Simulation summary

According to PBEsol, Si: silicon with 1 C, 1 O and 1 H added, in charge state −1, structure c2ef5d has an energy from the start of -1.50 eV.